At the r²SCAN+rVV10, with independent particles level, Hg<sub>3</sub>As<sub>4</sub>O<sub>8</sub> (space group P2<sub>1</sub>/c) (gap: own, wavelength: 193, period: 100, width: 30, height: 150) shows a film RI at 193 nm of 1.92 and a k (film, λ = 193 nm) of 1.10.

According to r²SCAN, of the electrons alone, at long wavelengths, MgGa<sub>6</sub>Al<sub>5</sub>Nb<sub>3</sub>O<sub>24</sub> (space group Cm) has a refractive index anisotropy (Δn) of 0.625 and a refractive index of 2.110.

According to HSE06, Cu2In2SeS3 (space group C2) has an E<sub>f</sub> of -0.62 eV atom⁻¹.

At the a fit to the RPA's screening (on r²SCAN's bands) level, chalcopyrite magnesium silicon arsenide shows a range-separation parameter of 1.16 Å⁻¹.

According to r2SCAN, Li<sub>3</sub>Zr<sub>8</sub>N<sub>12</sub> (space group Cmmm) has a bulk modulus K of 184 GPa.

According to r2SCAN, the (130) surface plane of FeIr<sub>5</sub> (space group Cmmm) has a surface energy γ of 2.89 J/m^2.

At the r2SCAN level, Ra<sub>2</sub>Pd<sub>2</sub>Au (space group Cmce) shows a bulk modulus K of 50 GPa.

According to r2SCAN, Cs8Po (space group I4/m) has a D<sub>calc</sub> of 2.31 g/cc, an energy above the lowest-energy combination of other phases of 32 meV atom⁻¹, a cohesive energy per atom of 1.19 eV atom⁻¹ and a DOS at the Fermi level of 0.76 per eV per atom.

At the r²SCAN, of the electrons alone, at long wavelengths level, BeGaAsTe (space group P3m1) shows a refractive index anisotropy (Δn) of 0.017 and a refractive index of 2.999.

According to r2SCAN, La<sub>3</sub>YO<sub>6</sub> (space group Ia-3) has a BTE-calculated LTC along the a axis at 300 K using r2SCAN of 6.42 W m-1 K-1, a lattice thermal conductivity along the b axis at 300 K (BTE, r2SCAN) of 6.42 W m-1 K-1, a lattice thermal conductivity along the c axis at 300 K (BTE, r2SCAN) of 6.42 W m-1 K-1, a phonon mean free path at 50% cumulative lattice thermal conductivity at 300 K (BTE, r2SCAN) of 87.9 nm, a mean κ<sub>lat</sub> at 300 K with no phonon–isotope scattering (r2SCAN phonon BTE) of 6.42 W m-1 K-1 and a 4-phonon to total scattering rate ratio for heat-carrying modes (phonon BTE, r2SCAN, 300 K) of 3.0 %.

At the r2SCAN level, Ca3Lu2Si3O12 (space group Ia-3d) shows an E<sub>f</sub> of -3.45 eV atom⁻¹.

At the HSE06 level, Hg<sub>2</sub>CdZnSe<sub>4</sub> (space group I-4) shows a calculated electronic band gap of 0.83 eV.